Calculated properties

Within r²SCAN, the (210) Nb₆InSb surface in Pm-3, no. 200 is found to have a workfunction of 4.0 eV.

Within r²SCAN, the (104) Ba₃LaAu₄ surface in P4/mmm, no. 123 is found to have a workfunction of 2.5 eV.

Within r²SCAN, the (310) surface of Tm3PbC in Pm-3m is found to have a workfunction of 3.2 eV.

Within r²SCAN, the (100) Zr₅Ni₄Al surface in P4/m, no. 83 (spin polarisation off) is found to have a workfunction of 3.9 eV.